Computed values

monoclinic HfPt4S4Se6 in Cm, ultrathin sheet, 1L | HISS+SOC | electron affinity 4.5 eV
monoclinic USb2O6 in C2/m, ultrathin sheet, 1L | HSE06+D3(BJ) | electron affinity 3.2 eV
α-ZrNCl, ultrathin sheet, 3-layer slab | HSE06+D3(BJ) | electron affinity 4.3 eV
trigonal CaAlSiH in P3m1, (11-20) face, 4.1 Å thin film | TASK | electron affinity 3.0 eV
cubic ordered Si0.5Sn0.5 in I213, (001) face, H-terminated 10.7 Å slab | MGGAC | electron affinity 4.4 eV
orthorhombic Ag2GeSSe2 in Cmc21, (010) face, 7.1 Å thin film | DFT-r2SCAN | electron affinity 4.3 eV
monoclinic Mg3S2Se in Cc, (010) face, 12.2 Å thin film | SCAN+rVV10 | electron affinity 3.0 eV
monoclinic YSc4AlN6 in C2/m, (100) face, 14.2 Å thin film | DFT-HSE06 | electron affinity 2.5 eV
orthorhombic BeHgS2 in Pna21, (100) face, 12.8 Å thin film | DFT-r2SCAN | electron affinity 4.2 eV
monoclinic CdAs2 in P21/c, (001) face, 8.2 Å thin film | DFT (LDA) | electron affinity 4.3 eV
Ag2SeO4 in Fddd, (001) surface, 15.7 Å film | BLYP+D3(BJ) | electron affinity 5.1 eV
TiP2S6 in R3, sheet, 1 layer | DFT (LDA) | electron affinity 5.0 eV